rev-vdW-DF2 run on AlH(CH3)2(ads) → Al(CH3)2(ads) + H(ads) on Al-terminated Al3Ti(110) finished: aluminum-hydrogen distance in the activated complex (bond being broken) = 2.33 Å, magnitude of the TS imaginary frequency with the slab atoms held fixed = 275 1/cm, net Bader charge of the adsorbate at the transition state = -0.84 e, zero-point vibrational energy correction to the forward reaction barrier = -0.08 eV